First-principles data

Formula & Symmetry & Case & Theory & Remark & Result \\
\hline
Cu$_{2}$SiS$_{3}$ & #44 & (010) slab, d$_{slab}$ = 10.8 Å & MS0 & - & ionization energy 4.66 eV \\
CoAg3C6N6 & P-31m & neutral N-on-C antisite, 32-atom cell & PBEsol+DMFT & - & largest lasting moment of a d shell in the paramagnet 0.661 μB; largest instantaneous moment of a d shell 1.348 μB \\
Sr$_{2}$IrNiO$_{6}$ & #87 & potassium substitutional on strontium, 1 of 8 replaced & r2SCAN & doubtful & theoretical gap between filled and empty levels 0.000 eV \\
NpBr$_{3}$ & #176 & (0001) slab, d$_{slab}$ = 8.7 Å & PBEsol+SOC & - & largest spin moment on one atom 3.633 μB; largest orbital moment on one atom, in size 4.410 μB \\
Hf$_{3}$C$_{2}$N & #164 & (10-10) slab, d$_{slab}$ = 8.4 Å & HSE06 & doubtful: it includes the strain energy of another functional's geometry & surface energy 4.24 J/m2 \\
Cu$_{5}$Al & - & (10-10) surface slab, approximately 8 Å in thickness, {11-20}-oriented in the parent hexagonal frame, silver in place of the outermost copper & PBEsol & - & theoretical band gap 0.00 eV \\
HgBiAs & #156 & neutral missing mercury atom, 27-atom supercell, referenced to the pure elements & r2SCAN & - & defect formation energy 0.15 eV \\
Mg$_{2}$CdS$_{2}$Se & #36 & (100) slab, d$_{slab}$ = 12.3 Å & r2SCAN & - & surface energy 0.61 J/m2 \\